According to SevenNet-0 (machine-learned potential), P substituting for S (site 2 of 4) in Hf4S4SeTe3 (P3m1) (1 in 12) (remark: doubtful: it includes the strain energy of another functional's geometry) has a ΔE<sub>sub</sub> of 2.0 eV.

At the DFT (PBEsol) level, Cd<sub>Li</sub> (site 2 of 2) in Li<sub>2</sub>ScRhO<sub>4</sub> (P2/m) (1 in 8) shows a ΔE<sub>sub</sub> of 3.9 eV.

According to PBEsol+D3, Ca substituting for Sr in orthorhombic SrSnO3 (Pnma) (1 in 8) (remark: doubtful: it includes the strain energy of another functional's geometry) has a ΔE<sub>sub</sub> of 0.1 eV.

At the HSE06 hybrid DFT level, Ag substituting for Au in Nb6RuAu (Pm-3) (1 in 4) shows a ΔE<sub>sub</sub> of 1.4 eV.